Computed values

schmitterite (uranyl tellurite)
functional: r2SCAN+rVV10
hole DOS mass m_dh: 7.6 mₑ
N_V (300 K): 5.2e+20 cm⁻³
splitting of the top two valence bands: 0.00 eV

CaSeO4·2H2O (C2/c)
functional: r2SCAN+rVV10
hole DOS mass m_dh: 14 mₑ
N_V (300 K): 1.3e+21 cm⁻³
splitting of the top two valence bands: 0.01 eV

MnSiS4 (C2/m)
functional: r2SCAN+rVV10
hole DOS mass m_dh: 1.1 mₑ
N_V (300 K): 2.8e+19 cm⁻³
splitting between the top valence band and the next same-spin band: 0.03 eV

Mg3(TeO3)2Cl2 (C2/m)
functional: r2SCAN+rVV10
hole DOS mass m_dh: 10 mₑ
N_V (300 K): 8.4e+20 cm⁻³
splitting of the top two valence bands: 0.14 eV